Simulation summary

TASK run on O vacancy near the amorphous SiO₂/amorphous InGaZnO₄ interface, 4.1 Å into the amorphous SiO2 from interface 1, at a site bonded to 2 Si (remark: one site in one model; one charge is only metastable; not converged with the cell's size; the same calculation in HSE06 missed its lab check) finished: transition level above valence band of amorphous InGaZnO4 (+2/+1) = 2.50 eV
r2SCAN run on O vacancy near the amorphous Al₂O₃/amorphous InGaZnO₄ interface, 4.2 Å into the amorphous Al2O3 from interface 2, at a site bonded to 3 Al (remark: one site in one model; one charge is only metastable; not converged with the cell's size; a lower structure may be missing; the same calculation in HSE06 missed its lab check) finished: transition level above valence band of amorphous InGaZnO4 (+2/0) = 3.85 eV